First-principles data

## NbMoO$_5$ (Pmma)
PBEsol+DMFT results
computed bandgap: 0.0 eV

## Ta$_5$Se$_4$ (I4/m)
HSE06 results
formation energy: -0.6 eV atom⁻¹